Simulation summary

- Ru₃Fe (Pm-3m): GGA-PBEsol (remark: doubtful) energy of mixing from Ru and Fe in the Fm-3m structure 33.69 meV/atom